Computed values

compound; space group; system; functional; remark; result
UYO₄; P4/mmm, #123; under biaxial strain of +2.4% in the (001) plane, other dimensions fixed; r2SCAN; -; "largest atomic spin magnetic moment 0.992 μB; E(ε) − E(0) 23.42 meV per atom; avg. in-plane stress (+ = tension) 11.76 GPa"
C₁₀H₂CuF₁₂O₄; P-1, #2; 2 GPa; optB86b-vdW; -; largest atomic spin magnetic moment 0.564 μB
Pr2Zr2O5S2; I4/mmm; -1.5% biaxial strain in the (001) plane; PBEsol; -; "largest atomic spin magnetic moment 1.893 μB; E(ε) − E(0) 4.966 meV per atom; avg. in-plane stress (+ = tension) -2.988 GPa"
CuPd₂Fe; I4/mmm, #139; parallel (FM) spin order; HSE06; -; largest atomic spin magnetic moment 3.698 μB
MnRe2O8; P-3m1; +1% biaxial strain in the (0001) plane; CAM-B3LYP; not the ground state; largest atomic spin magnetic moment 4.555 μB
ferric chloride; -; sheet; r2SCAN+rVV10; not the ground state; largest atomic spin magnetic moment 3.994 μB
KHoSe₂; R-3m, #166; same cell size and shape as HoTlSe₂; AM05+U; doubtful: the run may have ended in a false, metastable or unconverged electronic or spin state; largest atomic spin magnetic moment 3.660 μB
Mg7MnO8; P4/mmm; -1% uniaxial strain along [110]; PBEsol; -; "largest atomic spin magnetic moment 4.367 μB; E(ε) − E(0) 0.953 meV per atom; uniaxial normal stress (compression negative) -2.973 GPa"